DFT results

* Pd4PtBi2 (#12): DFT (r2SCAN) energy of formation -0.21 eV/atom
* Zr3Te4 (#12): r2SCAN+rVV10 energy of formation -1.06 eV/atom
* Ac6WO12 (R-3): DFT (r2SCAN) energy of formation -3.43 eV/atom
* spinel CuNi2S4: DFT (r2SCAN) energy of formation -0.43 eV/atom
* AgSbBrCl6 (#5): r2SCAN+rVV10 energy of formation -0.65 eV/atom
* LaMoGe3 (#194): DFT (r2SCAN) energy of formation -0.51 eV/atom
* Pd4Zn3Si (#139): DFT (r2SCAN) energy of formation -0.54 eV/atom
* CuNi4Se8 (#216): DFT (r2SCAN) energy of formation -0.32 eV/atom
* Sc2V3Si4 (#14): DFT (r2SCAN) energy of formation -0.78 eV/atom
* Zr7Co2Rh2 (#44): DFT (r2SCAN) energy of formation -0.33 eV/atom
* Y4SnPS2 (P2/m): DFT (r2SCAN) energy of formation -1.79 eV/atom
* Tl2NpI2Cl4 (#139): r2SCAN+U energy of formation -1.46 eV/atom
* Tl2Np2O7 (#12): r2SCAN+U energy of formation -2.38 eV/atom
* Sr3CaO4 (#65): DFT (r2SCAN) energy of formation -3.01 eV/atom
* Rb3UCl6 (#14): r2SCAN+U energy of formation -2.27 eV/atom
* YMgO (#64): DFT (r2SCAN) energy of formation -2.13 eV/atom
* VSb(PO4)2 (#11): r2SCAN+U energy of formation -2.27 eV/atom
* Zr3Mn2Si3 (#63): DFT (r2SCAN) energy of formation -0.78 eV/atom
* La6Ge2Bi (#71): DFT (r2SCAN) energy of formation -0.73 eV/atom
* Ca2NiZn (#11): DFT (r2SCAN) energy of formation -0.17 eV/atom
* Ni2Pd2GeSi (#99): DFT (r2SCAN) energy of formation -0.54 eV/atom
* YSc3O (#14): DFT (r2SCAN) energy of formation -1.21 eV/atom
* Sr4Mg3In (P4/mmm): DFT (r2SCAN) energy of formation -0.18 eV/atom
* VWAl (#63): DFT (r2SCAN) energy of formation -0.15 eV/atom
* KLi2SrH5 (#123): DFT (r2SCAN) energy of formation -0.47 eV/atom
* SnSbAsSe (R3m): r2SCAN+rVV10 energy of formation -0.12 eV/atom
* La3AgGeTe7 (#173): r2SCAN+rVV10 energy of formation -1.24 eV/atom
* Na14Ba14CaN6 (Fm-3m): DFT (r2SCAN) energy of formation -0.36 eV/atom
* Bi3O4F (R-3m): DFT (r2SCAN) energy of formation -1.50 eV/atom
* Hf3Mn2Si4 (#12): DFT (r2SCAN) energy of formation -0.59 eV/atom
* LiPa2TaO8 (#65): DFT (r2SCAN) energy of formation -3.38 eV/atom
* PtAu14Zn (#38): DFT (r2SCAN) energy of formation -0.04 eV/atom